Simulation summary

According to DFT-r2SCAN, neutral antisite lithium on the rhodium sublattice (Li_Rh) in LiRhGa₂ (Fm3̄m, cubic) (64-atom supercell, elemental reference states) (remark: doubtful) has a defect formation enthalpy ΔHf of 1.42 eV. According to vdW-DF-cx, a neutral Y-on-Ba antisite (site 1 of 2) in Ba3Y2MoO9 (P-3m1) (30-atom cell, from the pure elements) (remark: doubtful: it includes the strain energy of another functional's geometry) has a defect formation enthalpy ΔHf of 1.99 eV. At the DFT-HSE06 level, a neutral As-on-P antisite in InGa3PAs3 (R3m) (32-atom cell, from the pure elements) (remark: doubtful: it includes the strain energy of another functional's geometry) shows a defect formation enthalpy ΔHf of -0.04 eV. According to DFT-PBEsol, a neutral vacant aluminum site (Va_Al) (site 4 of 5) in Sr₂AuAl₇ (P4mm, tetragonal) (40-atom supercell, elemental reference states) has a defect formation enthalpy ΔHf of 1.69 eV. At the DFT-r2SCAN level, a neutral vacant lanthanum site (Va_La) in La₂AgAu₃Sn₄ (P4̄m2, tetragonal) (30-atom supercell, elemental reference states) shows a defect formation enthalpy ΔHf of 3.78 eV. At the DFT-PBEsol level, a neutral vacant palladium site (Va_Pd) in ScTiPd₂ (P4/mmm, tetragonal) (32-atom supercell, elemental reference states) shows a defect formation enthalpy ΔHf of 2.11 eV. At the DFT-HSE06 level, a neutral vacant copper site (Va_Cu) in Sc₄Pt₂AgCu (R3̄m, rhombohedral) (32-atom supercell, elemental reference states) (remark: doubtful: it includes the strain energy of another functional's geometry) shows a defect formation enthalpy ΔHf of 0.59 eV. At the DFT-r2SCAN level, a neutral vacant rhodium site (Va_Rh) (site 3 of 3) in La₂Rh₄Ga₃Al (P4̄m2, tetragonal) (30-atom supercell, elemental reference states) shows a defect formation enthalpy ΔHf of 1.99 eV. According to rMS-RPBEl, a neutral H interstitial in V15Pt (Pm-3m) (32-atom cell, V-rich) (remark: doubtful: it includes the strain energy of another functional's geometry) has a defect formation enthalpy ΔHf of -0.18 eV. According to DFT-HSE06, neutral antisite rhodium on the cobalt sublattice (Rh_Co) in RhCoZnGa (F4̄3m, cubic) (32-atom supercell, elemental reference states) (remark: doubtful: it includes the strain energy of another functional's geometry) has a defect formation enthalpy ΔHf of -1.81 eV. According to SevenNet-0 (machine-learned potential), a neutral vacant ruthenium site (Va_Ru) in Ru₂BiO₆ (P3̄1m, trigonal) (27-atom supercell, elemental reference states) has a defect formation enthalpy ΔHf of 2.88 eV. At the HSE06+D3(BJ) level, a neutral vacant selenium site (Va_Se) (site 1 of 5) in In₃Ga₅Se₅S₃ (P3m1, trigonal) (64-atom supercell, elemental reference states) (remark: doubtful: it includes the strain energy of another functional's geometry) shows a defect formation enthalpy ΔHf of 3.58 eV. According to DFT (LDA), a neutral vacant chromium site (Va_Cr) in CrS₂ (R3m, rhombohedral) (48-atom host supercell, S-rich regime) (remark: doubtful: it includes the strain energy of another functional's geometry) has a defect formation enthalpy ΔHf of 3.78 eV. At the DFT-PBEsol level, a neutral Cu-on-Ir antisite in MgSc4Ir2Cu (R-3m) (32-atom cell, from the pure elements) shows a defect formation enthalpy ΔHf of 1.68 eV. At the mBEEF level, a neutral H vacancy in HPbOI (C2/m) (32-atom cell, from the pure elements) (remark: doubtful: it includes the strain energy of another functional's geometry) shows a defect formation enthalpy ΔHf of 2.39 eV. According to DFT-PBEsol, a neutral vacant silicon site (Va_Si) (site 5 of 8) in SnGe₂Si₄ (R3m, rhombohedral) (42-atom supercell, elemental reference states) (remark: doubtful: it relaxed to a cell whose proportions differ from the given one's by over 8%) has a defect formation enthalpy ΔHf of 1.00 eV. At the DFT-HSE06 level, a neutral vacant aluminum site (Va_Al) (site 3 of 3) in Ag₇Al₃ (P1, triclinic) (30-atom host supercell, Al-rich regime) (remark: doubtful: it includes the strain energy of another functional's geometry) shows a defect formation enthalpy ΔHf of 0.68 eV. At the DFT-PBEsol level, a neutral vacant scandium site (Va_Sc) in LaScAl₄ (C2/m, monoclinic) (36-atom supercell, elemental reference states) shows a defect formation enthalpy ΔHf of 1.73 eV. At the DFT-HSE06 level, neutral antisite sulfur on the platinum sublattice (S_Pt) (site 2 of 2) in HfSn₂Pt₂S₁₀ (P3m1, trigonal) (45-atom supercell, elemental reference states) (remark: doubtful: it includes the strain energy of another functional's geometry) shows a defect formation enthalpy ΔHf of 3.85 eV. At the MACE-MPA-0 (machine-learned potential) level, a neutral vacant oxygen site (Va_O) (site 6 of 8) in Mg₅Zn₃O₈ (Pm, monoclinic) (32-atom supercell, elemental reference states) shows a defect formation enthalpy ΔHf of 5.68 eV. At the DFT (LDA) level, neutral antisite aluminum on the phosphorus sublattice (Al_P) (site 1 of 3) in Ga₆Al₂P₃As₅ (Pm, monoclinic) (32-atom supercell, elemental reference states) (remark: doubtful: it includes the strain energy of another functional's geometry) shows a defect formation enthalpy ΔHf of 2.36 eV. At the SG4 level, a neutral vacant barium site (Va_Ba) in Ba₂Pt₈As (Cm, monoclinic) (33-atom supercell, elemental reference states) (remark: doubtful: it includes the strain energy of another functional's geometry) shows a defect formation enthalpy ΔHf of 5.23 eV. At the r²SCAN+rVV10 level, a neutral native sulfur interstitial (Sᵢ) in Mo₃VS₃Te₅ (P1, triclinic) (24-atom supercell, elemental reference states) (remark: doubtful: the cells may differ in a second way, such as a distortion that only some of them made, so their differences needn't come from the stated change) shows a defect formation enthalpy ΔHf of 0.51 eV. At the DFT-PBEsol level, a neutral In-on-Se antisite (site 2 of 3) in a sheet of In8Te2Se3S3 (32-atom cell, from the pure elements) shows a defect formation enthalpy ΔHf of 2.42 eV. At the DFT-r2SCAN level, a neutral Ni-on-Pd antisite (next to 6 Ni and 6 Pd) in Pd3Ni2 (C2/c) (30-atom cell, Pd-rich) shows a defect formation enthalpy ΔHf of 0.04 eV. At the r²SCAN+SOC level, a neutral vacant tungsten site (Va_W) (next to 4 Ta and 4 W) in Ta₂Nb₂W₇Mo (P3m1, trigonal) (36-atom supercell, elemental reference states) (remark: doubtful: it includes the strain energy of another functional's geometry) shows a defect formation enthalpy ΔHf of 4.17 eV. At the DFT-HSE06 level, a neutral Ge vacancy (site 2 of 3) in SnGe (P-1) (24-atom cell, Ge-rich) (remark: doubtful: it includes the strain energy of another functional's geometry) shows a defect formation enthalpy ΔHf of 1.95 eV. According to DFT (LDA), the neutral boron interstitial (Bᵢ) in InSb₄Te₇ (P3̄m1, trigonal) (36-atom supercell, elemental reference states) (remark: doubtful: it includes the strain energy of another functional's geometry) has a defect formation enthalpy ΔHf of 1.92 eV. At the DFT (LDA) level, a neutral vacant zinc site (Va_Zn) (site 2 of 2) in Ti₁₂AgZn₃ (P4/mmm, tetragonal) (32-atom supercell, elemental reference states) (remark: doubtful: it includes the strain energy of another functional's geometry) shows a defect formation enthalpy ΔHf of 3.45 eV. According to r²SCAN+SOC, neutral antisite tungsten on the niobium sublattice (W_Nb) in NbW₂ (P3̄m1, trigonal) (36-atom host supercell, Nb-rich regime) (remark: doubtful: it includes the strain energy of another functional's geometry) has a defect formation enthalpy ΔHf of 0.14 eV. According to SCAN, a neutral vacant aluminum site (Va_Al) (next to 6 Al, 2 Rh and 4 W) in W₂RhAl₅ (P4/mmm, tetragonal) (32-atom supercell, elemental reference states) (remark: doubtful: it includes the strain energy of another functional's geometry) has a defect formation enthalpy ΔHf of 2.35 eV. According to DFT-HSE06, a neutral vacant zinc site (Va_Zn) (13-fold site) in BaLa₂Zn₃ (P4/mmm, tetragonal) (24-atom supercell, elemental reference states) (remark: doubtful: it includes the strain energy of another functional's geometry) has a defect formation enthalpy ΔHf of 0.86 eV.